DFT results

Within r²SCAN0, SrSnHfZrO6 (R3m) (-1.5% biaxial strain in the (0001) plane) is found to have a calculated direct gap Eg,dir of 5.722 eV.